With rev-vdW-DF2, we obtain for CHCCHCHCCH* dissociation to CHCCHCHCC* + H* at the (100) surface of rhodium (remark: this method missed its lab check) a transition-state energy relative to the adsorbed reactant of 0.76 eV and an apparent activation energy relative to the gas-phase reactant of -5.91 eV. With r²SCAN+rVV10, we obtain for the etch step (*Si)(*SiH)Si(OH)2 + H2O(g) → (*Si)Si(OH)3 + *SiH2 (H2O breaking the Si-Si chain bond; once the site has reacted with 1 H2O) on Si(110) with a single hydrogen atom chemisorbed on each first-layer silicon atom (cell area 1.25 nm²) a difference in outward supercell dipole between the transition state and the starting surface (TS minus surface) of 0.06 e Å, a partial atomic charge (Hirshfeld) of the reacting O in the transition structure of -0.17 e, a partial atomic charge (Hirshfeld) of the reacting H in the transition structure of 0.05 e and a μ_⊥(products adsorbed) − μ_⊥(initial surface) per cell, positive toward the vacuum of 0.13 e Å. With PBEsol on HSE06 geometries, we obtain for Zn_{Si} in zinc-blende SiGe (F-43m, No. 216) (an ordered alloy, charge 0, spin 1, about C3v symmetry, nucleus: Si with 4 Ge at 2.39 to 2.41 Å, 4.68 Å from the atom with the most spin, mean of 3 alike) (remark: probably depends on the cell's size; the isotropic part lacks core polarization) an isotropic HFCC of ²⁹Si of -1.45 MHz and a ²⁹Si dipolar hyperfine coupling T (A∥ = a_iso + 2T) of -0.93 MHz. With HSE, we obtain for the (C_{N} + S_{N}) complex in BN (F-43m, No. 216) (charge +1, spin 1/2, about Cs symmetry, nucleus: S with 4 B at 1.79 to 1.81 Å, part of the defect, 2.5 Å from the atom with the most spin) (remark: the isotropic part lacks core polarization) a ³³S hfcc a_iso of 29.5 MHz and a b(³³S) [A∥ = a + 2b] of 12.7 MHz. Calculations on an ordered monolayer of the phosphonic acid C11H25O4P (R-PO(OH)2 → RPO3H* + ½ H2, R = 11-hydroxyundecyl) on adsorbate-free RuAl(110) (1-molecule cell, 3.99 molecules/nm²) with rev-vdW-DF2 (remark: r2SCAN+rVV10's magnetism here may be an artefact) yield a N_gauche in the tails of 0 per cell, an average number of bonds anchoring the adsorbate to the surface of 2 per molecule, a d(O_mol–Al_surf) of 1.91 Å and a d(O_mol–Ru_surf) of 2.19 Å. With GGA-PBEsol, we obtain for the band of the symmetric Ru-Ti stretch of Ti bonded to two Cl and four Ru (mixed with the symmetric Ti-Cl stretch of Cl bonded to Ru and Ti; one mode per cell) at the reacting site after the step TiCl3* → TiCl2* + Cl* (earlier: TiCl4 dissociates at its bond to Cl) on clean (0001) surface of ruthenium (1.0 nm² surface cell) (remark: the product may have lower forms) a mean internuclear distance r of the bonds taking part in the stretch of 2.424 Å. Calculations on the (Al_{Si} + Zr_{Si}) complex in α-quartz SiO2 (net magnetization 2 μB (q = +1), 1 μB (q = 0), metastable geometry for q = +1) with HISS (remark: the same atoms are lower as another defect; such values missed their lab check) yield an effective vibrational quantum ħΩ at charge +1 along the generalized coordinate Q between charge states +1 and 0 of 27 meV, a lattice relaxation energy in charge state 0, starting from the relaxed structure of charge state +1 of 1.48 eV, a S (q = 0, from the q = +1 geometry) of 43, an effective vibrational quantum ħΩ at charge 0 along the generalized coordinate Q between charge states +1 and 0 of 28 meV and an emission linewidth at 0 K for electron capture by the +1 charge state of 0.60 eV. With PBE0-D4//rev-vdW-DF2, we obtain for solid Mg2(thd)2(dmamp)2 (molecular solid, P-1, 1 f.u. per primitive cell) (remark: the same calculation in rev-vdW-DF2 missed its lab check on differences between like compounds; melting and decomposition are ignored; this method overstates metal-organics' vapor pressures, on average over tenfold; a very soft mode may overstate the entropy and pressure) a log10 of the vapor pressure in Pa at 25 °C of -2.8, a log10 of the vapor pressure in Pa at 150 °C of 4.3, a log10 of the vapor pressure in Pa at 200 °C of 6.0, a log10 of the vapor pressure in Pa at 250 °C of 7.4 and a temperature at which the vapour pressure of the solid reaches 1 Torr of 375 K. With HSE, we obtain for Ba on Al's site in Al4Sb3As (P-43m) (an ordered alloy) (remark: spin-orbit coupling matters here, and is left out; not checked against measurements) an acceptor level (0/-1) above E_v of 0.53 eV and an acceptor level (0/-1) below E_c of 0.89 eV. With ωB97M-V/C-PCM//B3LYP-D4, we obtain for the aqueous oxidation of the Si-Sb bond of SiH2(OH)-SbH2 (a cluster model of antimony-doped silicon) by H2O2 with NH3 (extra explicit H2O: 3, etchant: 1 M and preassociated, oxidation: multistep) (remark: this method missed its lab check; the change with temperature is unreliable) a log10 of the Eyring rate constant per bond (s⁻¹) at 80 °C and 1 M preassociated etchant of 2.7. With r²SCAN, we obtain for an O atom (bonded to 1 In and 2 Ga; 2.43 Å from the defect) at an O vacancy (charge +2; the missing O was bonded to 3 Ga; nearest metals Ga at 1.7 Å, Ga at 2.1 Å, Ga at 2.2 Å, Ga at 2.5 Å and Ga at 3.3 Å) in amorphous oxide of In and Ga in the atomic ratio 1:5 (remark: not checked against measurements; a learned potential made the glass; without the cell's charged background, about 0.2 eV higher per unit of positive charge; with the core hole its sign may differ) an initial-state contribution to the O 1s binding energy shift from the average over O atoms in the defect-free film of -0.31 eV and a defect-induced initial-state shift in the O 1s binding energy of the same atom of -0.20 eV. Calculations on a single Os adatom on Pd(100) with RPBE (remark: the same calculation in r2SCAN+rVV10 missed its lab check on metal adatoms; the adatom is metastable, as it's lower once it enters or rearranges the surface; the slab's magnetism may be an artefact) yield a ΔE_ads from the free atom (negative = exothermic) of -4.899 eV. Calculations on the reaction Ge-Se + HBr → Ge-Br + H-Se of one molecule with one Ge-Se bond in non-crystalline GeSe2 (local geometry of one site selected for a low transition state: Ge–Se 2.39 Å, Ge–Se–Ge 103°, 4 Se nearest neighbours at the attacked Ge, 2 Ge at the leaving Se) with rev-vdW-DF2 on r²SCAN+rVV10 geometries (remark: the same calculation in r2SCAN+rVV10 missed its lab check on reaction energies; a learned potential made the glass; counted from a lower form of the glass) yield an energy of reaction from the separated gas molecule and glass, negative when energetically favored of 0.02 eV. With HSE, we obtain for Cd_{Si} in beta-Si3N4 (chemical potentials referenced to the elemental phases) (remark: not checked against measurements) an E_f(q = +1, E_F = E_VBM) of 9.22 eV and an E_f(q = 0, E_F = E_VBM) of 9.23 eV. With r²SCAN+rVV10, we obtain for a CuInP2S6-type CuGaP2S6 monolayer (most stable candidate from a 2x1 search, polar-phase cell, SG P21) (remark: not checked against measurements; only roughly relaxed, and may have returned to the polar or another known form) an energy relative to the polar phase of 14 meV per 10-atom cell, a magnitude of the electrostatic potential step across it of 0.00 V and a thickness from atomic positions (z_max − z_min) of 4.31 Å. With ωB97X-D3(BJ), we obtain for the formation of Mo(N(CH3)2)Cl4 and Al(N(CH3)2)2Cl from MoCl5 and Al(N(CH3)2)3 via gas-phase ligand exchange a reaction entropy ΔS_r (298 K, 1 bar) of 28.3 J/(mol K) and a ZPE correction to ΔH_rxn of 0.6 kJ mol⁻¹.